{"formula": "GaHg2CuTe3S", "sg": "P1, no. 1", "xc": "PET-OMat-S (machine-learned potential)", "S-wave velocity of the polycrystalline material [km/s]": 1.659, "θ_D^el [K]": 178.6}
{"formula": "Al2B3N4P", "sg": "Imm2, no. 44", "xc": "PBEsol", "S-wave velocity of the polycrystalline material [km/s]": 7.263, "θ_D^el [K]": 1159}
{"formula": "Sn8AuAgIr2", "sg": "I4/mmm, no. 139", "xc": "PET-OMat-S (machine-learned potential)", "S-wave velocity of the polycrystalline material [km/s]": 1.244, "θ_D^el [K]": 145.5}
{"formula": "ordered Mg0.5Cd0.5Se", "sg": "P-4m2, no. 115", "xc": "PBEsol", "S-wave velocity of the polycrystalline material [km/s]": 1.830, "θ_D^el [K]": 204.2}
{"formula": "W2MoH3", "sg": "Cmcm, no. 63", "xc": "MACE-MPA-0 (machine-learned potential)", "S-wave velocity of the polycrystalline material [km/s]": 2.868, "θ_D^el [K]": 463.1}
{"formula": "Sr3BaAsSe2I", "sg": "Pm, no. 6", "xc": "PET-OMat-S+D3(BJ) (machine-learned potential)", "S-wave velocity of the polycrystalline material [km/s]": 2.220, "θ_D^el [K]": 227.2}
{"formula": "Al2K2Po3Te", "sg": "Fmm2, no. 42", "xc": "PBEsol", "S-wave velocity of the polycrystalline material [km/s]": 1.486, "θ_D^el [K]": 153.2}
{"formula": "SrH2PbO2BrCl", "sg": "Cm", "xc": "MACE-MPA-0+D3(BJ) (machine-learned potential)", "S-wave velocity of the polycrystalline material [km/s]": 1.295, "θ_D^el [K]": 164.7}